Computed values

Cd4S3Se (space group R3m) (-1% biaxial strain in the (0001) plane) was studied in PBE, where its V/N equals 26.7 Å3/atom.
Within CHGNet 0.3.0 (machine-learned potential), YBaCuCrO5 (space group P4mm) is found to have a lowest zone-center optical phonon frequency (negative if imaginary) of 64.97 1/cm.
MoSi₂C₃ (space group P3m1) was studied in PBEsol, where its density of states within about 0.4 eV of the Fermi energy equals 0.270 states/eV per atom.
Within PET-OMat-S (machine-learned potential), CrV₃O₆ (space group R3) is found to have a lowest zone-center optical phonon frequency (negative if imaginary) of 218.3 1/cm.
ScCdInO4 (space group R3m) was studied in PBEsol, where its V/N equals 13.7 Å3/atom.
Within PET-OMat-S (machine-learned potential), Ni₂Co₅Pt₃ (space group P3m1) is found to have a lowest zone-center optical phonon frequency (negative if imaginary) of 15.91 1/cm.
Within PET-OMAD-S (machine-learned potential), WAl₄ (space group Cm) (ε = +1% along [001], all other strain components zero) is found to have a strain-induced change in total energy of 1.084 meV atom⁻¹ and a uniaxial stress (+ tensile, − compressive) of 2.132 GPa.
WSSe (space group P6̄m2) (P6̄m2-type order, 30% pairs of dissimilar atoms) was studied in PBE+D3(BJ), where its V/N equals 18.6 Å3/atom.
Within r2SCAN, CoFe (space group P6̄m2) (biaxially strained by -0.5% in the (0001) plane) is found to have a net magnetic moment μ of 2.32 μB per atom. When unstrained CoFe (Pm-3m) is measured, the saturation moment per atom is 2.42 μB (ordered alloy).
Within PET-OMat-S (machine-learned potential), ordered GaP₀.₅As₀.₅ (space group Pmn2₁) (constrained to the In₂PAs lattice) is found to have a Hill-averaged shear modulus GH of 29.88 GPa, an E_VRH of 56.53 GPa, a ν_VRH of -0.054, a longitudinal wave speed cL in a polycrystal of 3.953 km s⁻¹, a S-wave velocity of the polycrystalline material of 2.866 km s⁻¹ and a θD from elastic constants of 303.5 K.
A two-dimensional crystal of tungsten disulfide (biaxially strained in plane by +0.75%) was studied in GFN1-xTB (tight binding) (remark: without LO-TO splitting), where its highest phonon wavenumber at q = 0 (without LO–TO splitting) equals 445 1/cm.
Within PBE, ordered Ta₀.₄Nb₀.₆C (space group R3̄m) (biaxially strained by +0.5% in the (0001) plane) is found to have a lattice strain Δd/d0 of the (0001) planes of -0.354 %.